Calculated properties

| Formula | Space group | Case | Functional | Remark | Result |
|---|---|---|---|---|---|
| half-Heusler TaRuSb | - | missing Sb atom | r²SCAN with HSE06 band edges | further charges may be stable | ZPL energy for hole capture by the 0 charge state 0.77 eV; lattice relaxation energy for hole capture by the 0 charge state 0.12 eV; emission peak energy for radiative hole capture in charge state 0 0.66 eV; spectral width of the emission at T = 300 K (h⁺ capture, initial q = 0) 0.18 eV |
| orthorhombic WMoNiB2 (tungsten molybdenum nickel boride) | Imm2 | (112) surface plane, outermost layer B, subsurface W | r2SCAN | - | work function Φ 4.98 eV |
| orthorhombic TbAl4 intermetallic | Imma | (011) surface plane, outermost layer a half-occupied layer of Al, subsurface Al and Al | r2SCAN | - | surface energy 1.19 J m-2 |
| MgGa2O4 | P4122 | Li on Mg's site, in the growth that favours it most | r²SCAN with HSE06 band edges | - | formation energy for E_F in the middle of the band gap 0.93 eV |
| CaSi(PO4)2 | C2/m | (112) surface, ending in O over O and P, from the bulk band edges | HSE06 | - | electron affinity 2.14 eV |
| monoclinic Cl1 I1 Pa1 | C2/m | - | r²SCAN+rVV10 | - | electron affinity E_EA of the free-standing monolayer 4.10 eV; overall nucleus-to-nucleus thickness of the 2D sheet 4.60 Å; stacking period per layer in the parent crystal 7.59 Å; d_min (interlayer, atom to atom) 3.84 Å |
| InGaZnO4 | P2/m | Li on Zn's site next to a vacancy of In, an ordered alloy | r2SCAN | Li_Zn–v_In can rearrange into a lower defect | binding energy of the complex (Li_Zn (q = -1) + V_In (q = -2) -> (Li_Zn–V_In) (q = -3), positive means attraction) -0.37 eV |
| orthorhombic F2 N1 P1 | Cmc2_1 | antisite F on the N sublattice | r²SCAN+rVV10 with HSE06 band edges | further charges may be stable | N_unpaired (q = +1) 1; N_unpaired (q = 0) 0.00 |
| Cu2Hg0.5Mn0.5GeS4 | Pmn2_1 | substitutionally disordered alloy | r2SCAN | - | enthalpy of formation -0.48 eV/atom |
| Y2Rh2CuSi3 | Amm2 | (001) surface, ending in Cu over Si | r2SCAN | - | work function Φ 3.87 eV |
| ZrO2 | P42/nmc | interstitial Al | r²SCAN with HSE06 band edges | further charges may be stable | spectral width of the emission at T = 300 K (h⁺ capture, initial q = +2) 0.68 eV |
| hexagonal W7MoSe16 (tungsten molybdenum selenide) | P-6m2 | neutral missing Mo atom, under molybdenum-rich conditions | r²SCAN+rVV10 | - | formation enthalpy 5.80 eV |